Calculated properties

We ran r2SCAN meta-GGA on Ba2CaRuSb3 (Cmce) and found that its formation energy from the elements is -0.84 eV/atom.

When tetragonal intermetallic MoCrNi6 (P4/mmm) is calculated with r2SCAN meta-GGA, the bulk modulus B0 is 219 GPa.

We ran HSE06 hybrid DFT on orthorhombic calcium osmium oxide (CaOs2O6) (Pnma) and found that its calculated minimum direct band gap is 1.62 eV.

We ran r²SCAN+rVV10 on triclinic FeGeScSe5 (P-1) and found that its V/N is 24.2 Å3/atom.